Computed values

[r2SCAN+rVV10] Bi₃Mg₂Br₄ [P3]: magnetization M = 0.0 μ_B/atom
[r2SCAN] Ag7Al2 [P-3m1]: magnetization M = 0.0 μ_B/atom
[r2SCAN] YAgOTe [P4/nmm]: magnetization M = 0.0 μ_B/atom
[r2SCAN] MgCuGaSn3As6 [P21]: magnetization M = 0.0 μ_B/atom